DFT results

3R-CCl₂Lu₂, at 2 GPa / PBEsol+D3(BJ) / orientationally averaged effective hole mass (harmonic average): 0.839 m_0